amorphous Al2O3 film on a monolayer of MoS2, Mo atom (bonded to 5 S at 2.36 to 2.38 Å; 2.3 Å from the defect's centre; 3.0 Å into the monolayer MoS2 from the other interface) at an S vacancy (charge -1; spin moment 1 μB; 1.6 Å into the monolayer MoS2 from the interface) in a stack; PBEsol ΔSCF on HSE06+D3(BJ) geometries (remark: atoms' shifts narrowly missed their lab check; one small model of the interface; the mean of any spin-split line; includes a move of the unpaired electrons, which photoemission may not show); Mo 3d binding energy shift with respect to the same atom without the defect -0.76 eV
Mo(110)/m-HfO2(010)/Mo(110) MIM stack, Mo atom (bonded to 2 O at 2.16 to 2.27 Å and 9 Mo at 2.66 to 3.24 Å; bonded to the added O; in the electrode's outer plane) at interstitial O (1.5 Å outside the electrode's outer plane) in a stack; LAK ΔSCF on r2SCAN geometries (remark: atoms' shifts narrowly missed their lab check; one small model of the interface); Mo 3d binding energy shift with respect to the same atom without the defect 0.21 eV
amorphous SiO2 film on a monolayer of MoS2, Mo atom (bonded to 5 S at 2.35 to 2.39 Å; 2.3 Å from the defect's centre; 3.0 Å into the monolayer MoS2 from the other interface) at an S vacancy (charge 0; 1.5 Å into the monolayer MoS2 from the interface) in a stack; HSE06 ΔSCF on HSE06+D3(BJ) geometries (remark: atoms' shifts narrowly missed their lab check; one small model of the interface; includes a wider rearrangement of the stack; atoms move off their sites); Mo 3d binding energy shift with respect to the same atom without the defect -0.11 eV